compound & system & functional & remark & result \\
\hline
amorphous indium gallium zinc oxide with an atomic ratio of In:Ga:Zn = 3:1:2 & O atom (bonded to 3 In and 1 Zn; 3.77 Å from the defect) at an O vacancy (charge +2; the missing O was bonded to 4 In; nearest metals In at 2.0 Å, In at 2.3 Å, In at 2.4 Å, In at 2.4 Å and Ga at 3.3 Å) & r2SCAN & such values missed their lab check; a learned potential made the glass; includes a lasting rearrangement of the glass & C_Q(¹⁷O) -2.27 MHz; EFG asymmetry parameter η 0.70 \\
amorphous Ga2O3 & O atom (bonded to 3 Ga; 3.30 Å from the defect) at interstitial H (charge -1; as H on metal; nearest metals Ga at 1.5 Å, Ga at 2.9 Å, Ga at 2.9 Å, Ga at 3.0 Å and Ga at 3.0 Å) & HSE06 on r²SCAN geometries & such values missed their lab check; a learned potential made the glass; usually not the lowest form at this charge; includes a lasting rearrangement of the glass & C_Q(¹⁷O) 5.23 MHz \\
amorphous indium gallium zinc oxide with an atomic ratio of In:Ga:Zn = 2:1:1 & O atom (bonded to 1 In, 1 Ga and 1 Zn; 2.45 Å from the defect) at interstitial H (charge -1; as H on metal; nearest metals Zn at 1.6 Å, Ga at 1.8 Å, In at 3.0 Å, In at 3.2 Å and Zn at 3.3 Å) & r2SCAN & such values missed their lab check; a learned potential made the glass; usually not the lowest form at this charge & C_Q(¹⁷O) 5.13 MHz; EFG asymmetry parameter η 0.26 \\
a-InGaO (In:Ga = 1:5) & O atom (bonded to 3 In and 1 Ga; 2.87 Å from the defect) at an O vacancy (charge 0; the missing O was bonded to 2 In and 2 Ga; nearest metals In at 2.0 Å, In at 2.0 Å, Ga at 2.1 Å, Ga at 2.5 Å and Ga at 3.1 Å) & HSE06 on r²SCAN geometries & such values missed their lab check; a learned potential made the glass & C_Q(¹⁷O) 2.62 MHz \\
a-InGaO (In:Ga = 1:2) & O atom (bonded to 3 Ga at 1.83 to 2.08 Å), sample 2, generated by quenching, no defect introduced & HSE06 on r²SCAN geometries & such values missed their lab check; a learned potential made the glass & C_Q(¹⁷O) 4.10 MHz \\
amorphous indium gallium zinc oxide with an atomic ratio of In:Ga:Zn = 10:1:1 & O atom (bonded to 3 In and 1 Ga at 1.95 to 2.42 Å), sample 2, generated by quenching, no defect introduced & LAK on r²SCAN geometries & such values missed their lab check; a learned potential made the glass & C_Q(¹⁷O) -1.83 MHz \\
amorphous indium gallium zinc oxide with an atomic ratio of In:Ga:Zn = 2:2:1 & O atom (bonded to 3 In; 3.28 Å from the defect) at interstitial H (charge -1; as H on metal; nearest metals Ga at 1.8 Å, In at 1.9 Å, Ga at 2.8 Å, In at 3.1 Å and In at 3.3 Å) & r2SCAN & such values missed their lab check; a learned potential made the glass; usually not the lowest form at this charge & C_Q(¹⁷O) 4.36 MHz; EFG asymmetry parameter η 0.60 \\
glassy In$_2$O$_3$ & O atom (bonded to 4 In at 2.13 to 2.37 Å), sample 2, generated by quenching, no defect introduced & r2SCAN & such values missed their lab check; a learned potential made the glass & C_Q(¹⁷O) 1.09 MHz; EFG asymmetry parameter η 0.67 \\
reduced-density amorphous InGaZnO$_4$ (ρ = 4.75 g cm⁻³) & O atom (bonded to 1 In, 1 Ga and 1 Zn; 3.18 Å from the defect) at interstitial H (charge +1; as a hydroxyl; nearest metals Ga at 2.4 Å, In at 2.7 Å, Ga at 3.3 Å, Zn at 3.5 Å and Ga at 3.7 Å) & r2SCAN & such values missed their lab check; a learned potential made the glass; the sign means little, as η is near 1 & C_Q(¹⁷O) -5.35 MHz; EFG asymmetry parameter η 0.93 \\
amorphous In-Ga-Zn oxide (In:Ga:Zn = 3:2:1) & O atom (bonded to 3 In; 2.83 Å from the defect) at an O vacancy holding one H (charge +1; as H on metal; the missing O was bonded to 3 In and 1 Ga; nearest metals In at 1.9 Å, In at 2.2 Å, In at 2.6 Å, Ga at 2.7 Å and In at 3.8 Å) & HSE06 on r²SCAN geometries & such values missed their lab check; a learned potential made the glass & C_Q(¹⁷O) 6.14 MHz \\
a-InGaO (In:Ga = 1:1) & O atom (bonded to 2 In and 1 Ga at 1.85 to 2.16 Å), sample 4, generated by quenching, no defect introduced & r2SCAN & such values missed their lab check; a learned potential made the glass & C_Q(¹⁷O) 5.12 MHz; EFG asymmetry parameter η 0.57 \\
amorphous In-Ga-Zn oxide (In:Ga:Zn = 2:3:1) & O atom (neighbours Ga at 1.83 Å (which has 4 O), Ga at 1.94 Å (5 O), Zn at 2.25 Å (5 O), In at 2.38 Å (6 O); 2.39 Å from the defect) at an O vacancy (charge +2; the missing O was bonded to 2 Ga and 1 Zn; nearest metals Zn at 1.6 Å, Ga at 2.4 Å, Ga at 2.7 Å, Zn at 3.5 Å and Ga at 3.5 Å) & HSE06 on r²SCAN geometries & such values missed their lab check; a learned potential made the glass & C_Q(¹⁷O) -3.28 MHz; EFG asymmetry parameter η 0.83 \\
amorphous indium gallium zinc oxide with an atomic ratio of In:Ga:Zn = 2:1:3 & O atom (bonded to 3 In and 1 Ga; to 2 In and 1 Ga without the defect; 3.35 Å from the defect) at an O vacancy (charge 0; the missing O was bonded to 1 In, 1 Ga and 2 Zn; nearest metals Zn at 1.7 Å, In at 1.7 Å, Ga at 2.0 Å, Zn at 2.4 Å and Zn at 3.5 Å) & r2SCAN & such values missed their lab check; a learned potential made the glass; it may ionize in a larger cell; includes a lasting rearrangement of the glass & C_Q(¹⁷O) -2.77 MHz; EFG asymmetry parameter η 0.14 \\
amorphous indium gallium zinc oxide with an atomic ratio of In:Ga:Zn = 1:3:2 & O atom (bonded to 1 Ga and 2 Zn; 3.11 Å from the defect) at an O vacancy (charge 0; the missing O was bonded to 1 In and 3 Ga; nearest metals Ga at 1.4 Å, Ga at 1.5 Å, Ga at 2.4 Å, In at 2.4 Å and Ga at 3.2 Å) & r2SCAN & such values missed their lab check; a learned potential made the glass & C_Q(¹⁷O) 1.97 MHz; EFG asymmetry parameter η 0.82 \\
amorphous In-Ga-Zn oxide (In:Ga:Zn = 4:2:3) & O atom (bonded to 2 In and 2 Zn at 1.93 to 2.24 Å), defect-free, quenched sample 2 & r²SCAN with semicore states & such values missed their lab check; a learned potential made the glass; the sign means little, as η is near 1 & C_Q(¹⁷O) -2.08 MHz \\
amorphous indium gallium zinc oxide with an atomic ratio of In:Ga:Zn = 1:3:6 & O atom (bonded to 2 Ga and 2 Zn at 1.85 to 2.13 Å), sample 1, generated by quenching, no defect introduced & LAK on r²SCAN geometries & such values missed their lab check; a learned potential made the glass & C_Q(¹⁷O) -3.42 MHz \\